DFT results

1. In2Ag2SeTe3 in #5: PET-MAD-S 1.6+D3(BJ) (machine-learned potential) average volume per atom 31.8 Å^3/atom
2. cubic ReO3 in Pm-3m: GGA-PBEsol average band velocity magnitude at EF 8.624 10⁵ m/s, modulus of rigidity (Hill average) 129.8 GPa, VRH-averaged elastic modulus E 333.7 GPa, elastic tensor component C11 659.3 GPa, elastic tensor component C12 58.67 GPa, elastic tensor component C44 68.14 GPa; vs experiment: shear modulus 110.4 GPa (cubic, 300 K, Hill average from single-crystal elastic constants, ultrasonic pulse), C11 570 GPa (ReO3 type, single crystal, 303 K, free vibration resonance), C12 7 GPa (ReO3 type, single crystal, 303 K, free vibration resonance), C44 68 GPa (ReO3 type, single crystal, 303 K, free vibration resonance)